DFT results

1. monoclinic hafnium oxide, Y dopant on a Hf site neighboring a missing O atom (YHf–VO), 3-fold Hf-coordinated O site, mean distance 2.08 Å, total magnetic moment 0 μB for q = +1 and 1 μB for q = 0, metastable configuration for q = 0: r²SCAN (remark: such values missed their lab check) structural relaxation energy of the q = +1 state from the atomic positions of the q = 0 state 1.22 eV, Huang–Rhys factor in charge state +1, starting from the geometry of charge state 0 39, effective vibrational quantum ħΩ at charge +1 along the generalized coordinate Q between charge states +1 and 0 26 meV, structural relaxation energy of the q = 0 state from the atomic positions of the q = +1 state 1.23 eV, Huang–Rhys factor in charge state 0, starting from the geometry of charge state +1 38, effective vibrational quantum ħΩ at charge 0 along the generalized coordinate Q between charge states +1 and 0 28 meV
2. wurtzite aluminum nitride (space group No. 186), Pd dopant on an Al site (PdAl), net magnetization 3 μB (q = 0), 2 μB (q = -1): HISS (remark: such values missed their lab check) structural relaxation energy of the q = 0 state from the atomic positions of the q = -1 state 0.60 eV, Huang–Rhys factor in charge state 0, starting from the geometry of charge state -1 7.8, effective vibrational quantum ħΩ at charge 0 along the generalized coordinate Q between charge states 0 and -1 67 meV, structural relaxation energy of the q = -1 state from the atomic positions of the q = 0 state 0.63 eV, Huang–Rhys factor in charge state -1, starting from the geometry of charge state 0 8.2, effective vibrational quantum ħΩ at charge -1 along the generalized coordinate Q between charge states 0 and -1 67 meV
3. β-Ga2O3 (space group C2/m), Mg on Ga's site next to a vacancy of Ga, on the Ga site with 4 O neighbours at a mean 1.84 Å and the Ga site with 6 O neighbours at a mean 2.00 Å, net spin 2 μB at charge -2 and 1 μB at charge -3, in a metastable form at charge -2: r²SCAN (remark: the pair isn't bound at some charges; an unsure charge correction; its two charges lie on unlike sites; such values missed their lab check) structural relaxation energy of the q = -2 state from the atomic positions of the q = -3 state 0.61 eV, Huang–Rhys factor in charge state -2, starting from the geometry of charge state -3 15, effective vibrational quantum ħΩ at charge -2 along the generalized coordinate Q between charge states -2 and -3 29 meV, structural relaxation energy of the q = -3 state from the atomic positions of the q = -2 state 1.03 eV, Huang–Rhys factor in charge state -3, starting from the geometry of charge state -2 25, effective vibrational quantum ħΩ at charge -3 along the generalized coordinate Q between charge states -2 and -3 35 meV
4. InGaZnO4 (IGZO) (space group No. 10), Mg dopant on a Zn site neighboring a missing In atom (MgZn–VIn), cation-ordered structure, In site coordinated by 6 O, average distance 2.19 Å, total magnetic moment 1 μB for q = 0 and 2 μB for q = -1, metastable configuration for q = 0: DD-r2SCAN (remark: the same atoms are lower as another defect; may be a broken-symmetry spin state; the pair isn't bound at some charges; from an extrapolated curve; such values missed their lab check) structural relaxation energy of the q = 0 state from the atomic positions of the q = -1 state 0.79 eV, Huang–Rhys factor in charge state 0, starting from the geometry of charge state -1 30
5. wurtzite ZnO (space group P63mc), Sb on Zn's site, net spin 0 μB at charge +3 and 1 μB at charge +2, in a metastable form at charge +3: HSE (remark: one charge is never the lowest (negative U); from an extrapolated curve; such values missed their lab check) structural relaxation energy of the q = +2 state from the atomic positions of the q = +3 state 0.78 eV, Huang–Rhys factor in charge state +2, starting from the geometry of charge state +3 16
6. C (carbon) (space group No. 227), Na on a lattice site (NaC), M_tot = 0 μ_B at q = +1, M_tot = 1 μ_B at q = 0, metastable state at q = 0: r²SCAN (remark: the spin is unsure; may be a broken-symmetry spin state; such values missed their lab check) structural relaxation energy of the q = +1 state from the atomic positions of the q = 0 state 0.15 eV, Huang–Rhys factor in charge state +1, starting from the geometry of charge state 0 4.4, effective vibrational quantum ħΩ at charge +1 along the generalized coordinate Q between charge states +1 and 0 33 meV, structural relaxation energy of the q = 0 state from the atomic positions of the q = +1 state 0.11 eV, Huang–Rhys factor in charge state 0, starting from the geometry of charge state +1 3.7, effective vibrational quantum ħΩ at charge 0 along the generalized coordinate Q between charge states +1 and 0 30 meV
7. monoclinic ZrO2 (space group P21/c), Pt on Zr's site, net spin 1 μB at charge -1 and 0 μB at charge -2, in a metastable form at charge -1: HSE (remark: one charge is never the lowest (negative U); such values missed their lab check) structural relaxation energy of the q = -1 state from the atomic positions of the q = -2 state 1.01 eV, Huang–Rhys factor in charge state -1, starting from the geometry of charge state -2 31, effective vibrational quantum ħΩ at charge -1 along the generalized coordinate Q between charge states -1 and -2 27 meV, structural relaxation energy of the q = -2 state from the atomic positions of the q = -1 state 1.05 eV, Huang–Rhys factor in charge state -2, starting from the geometry of charge state -1 31, effective vibrational quantum ħΩ at charge -2 along the generalized coordinate Q between charge states -1 and -2 28 meV
8. 4H-SiC (space group P63mc), Sc on Si's site next to a vacancy of C, on the hexagonal site of C and the quasi-cubic site of Si, net spin 0 μB at charge +1 and 1 μB at charge 0: HISS (remark: such values missed their lab check) structural relaxation energy of the q = +1 state from the atomic positions of the q = 0 state 0.56 eV, Huang–Rhys factor in charge state +1, starting from the geometry of charge state 0 12, effective vibrational quantum ħΩ at charge +1 along the generalized coordinate Q between charge states +1 and 0 43 meV, structural relaxation energy of the q = 0 state from the atomic positions of the q = +1 state 0.52 eV, Huang–Rhys factor in charge state 0, starting from the geometry of charge state +1 11, effective vibrational quantum ħΩ at charge 0 along the generalized coordinate Q between charge states +1 and 0 43 meV
9. ZnTe (space group F-43m), vacancy of Zn, net spin 0 μB at charge 0 and 1 μB at charge -1: HSE (remark: the spin is unsure; from an extrapolated curve; such values missed their lab check) structural relaxation energy of the q = 0 state from the atomic positions of the q = -1 state 0.80 eV
10. β-silicon nitride (space group No. 176), C dopant on a N site neighboring H at an interstitial site (C_N–H_i), 3-fold Si-coordinated N site, mean distance 1.74 Å, total magnetic moment 1 μB for q = -1 and 0 μB for q = -2, metastable configuration for q = -1: r²SCAN (remark: one charge is never the lowest (negative U); the pair isn't bound at some charges; such values missed their lab check) structural relaxation energy of the q = -1 state from the atomic positions of the q = -2 state 1.46 eV, structural relaxation energy of the q = -2 state from the atomic positions of the q = -1 state 3.09 eV
11. alpha-Al2O3 (space group R-3c), Cl on O's site, net spin 1 μB at charge 0 and 0 μB at charge -1: r²SCAN (remark: one charge is never the lowest (negative U); from an extrapolated curve; such values missed their lab check) structural relaxation energy of the q = -1 state from the atomic positions of the q = 0 state 1.43 eV, Huang–Rhys factor in charge state -1, starting from the geometry of charge state 0 20
12. α-gallium nitride, Fe dopant on a Ga site neighboring a missing Ga atom (FeGa–VGa), M_tot = 6 μ_B at q = -2, M_tot = 5 μ_B at q = -3, metastable state at q = -3: HISS (remark: the spin is unsure; such values missed their lab check) structural relaxation energy of the q = -2 state from the atomic positions of the q = -3 state 0.70 eV, Huang–Rhys factor in charge state -2, starting from the geometry of charge state -3 16, effective vibrational quantum ħΩ at charge -2 along the generalized coordinate Q between charge states -2 and -3 39 meV, structural relaxation energy of the q = -3 state from the atomic positions of the q = -2 state 0.74 eV, Huang–Rhys factor in charge state -3, starting from the geometry of charge state -2 16, effective vibrational quantum ħΩ at charge -3 along the generalized coordinate Q between charge states -2 and -3 43 meV
13. α-quartz silica (space group No. 154), B dopant on a Si site neighboring Cu at an interstitial site (B_Si–Cu_i), M_tot = 1 μ_B at q = -1, M_tot = 0 μ_B at q = -2, metastable state at q = -1: HSE (remark: it has rearranged away from the named sites; one charge is never the lowest (negative U); such values missed their lab check) structural relaxation energy of the q = -1 state from the atomic positions of the q = -2 state 1.12 eV, Huang–Rhys factor in charge state -1, starting from the geometry of charge state -2 41, effective vibrational quantum ħΩ at charge -1 along the generalized coordinate Q between charge states -1 and -2 21 meV, structural relaxation energy of the q = -2 state from the atomic positions of the q = -1 state 1.14 eV, Huang–Rhys factor in charge state -2, starting from the geometry of charge state -1 40, effective vibrational quantum ħΩ at charge -2 along the generalized coordinate Q between charge states -1 and -2 22 meV
14. c-boron nitride, copper atom occupying a boron lattice site, total magnetic moment 1 μB for q = -1 and 0 μB for q = -2: HISS (remark: such values missed their lab check) structural relaxation energy of the q = -1 state from the atomic positions of the q = -2 state 0.47 eV, Huang–Rhys factor in charge state -1, starting from the geometry of charge state -2 3.7, effective vibrational quantum ħΩ at charge -1 along the generalized coordinate Q between charge states -1 and -2 114 meV, structural relaxation energy of the q = -2 state from the atomic positions of the q = -1 state 0.47 eV, Huang–Rhys factor in charge state -2, starting from the geometry of charge state -1 3.7, effective vibrational quantum ħΩ at charge -2 along the generalized coordinate Q between charge states -1 and -2 115 meV
15. anatase TiO2 (space group I41/amd), Cu on Ti's site, net spin 5 μB at charge +2 and 4 μB at charge +1: HSE (remark: the same atoms are lower as another defect; from an extrapolated curve; such values missed their lab check) structural relaxation energy of the q = +2 state from the atomic positions of the q = +1 state 1.04 eV, Huang–Rhys factor in charge state +2, starting from the geometry of charge state +1 26
16. C-type yttrium oxide, Sn dopant on an Y site (SnY), 6-fold O-coordinated Y site, mean distance 2.28 Å, total magnetic moment 0 μB for q = -1 and 1 μB for q = -2: HISS (remark: one charge is never the lowest (negative U); from an extrapolated curve; such values missed their lab check) structural relaxation energy of the q = -2 state from the atomic positions of the q = -1 state 1.40 eV, Huang–Rhys factor in charge state -2, starting from the geometry of charge state -1 66